{"formula": "clean Cu(111) single-crystal surface", "case": "ordered monolayer of the phosphonic acid C4H11O3P (R-PO(OH)2 → RPO3* + H2, R = butyl), coverage 3.64 molecules nm⁻², 1 per surface cell", "xc": "optB88-vdW on rev-vdW-DF2 geometries", "remark": "not checked against measurements", "reaction energy per molecule (from the uncoated surface and the gas, negative if favourable) [eV]": -0.80}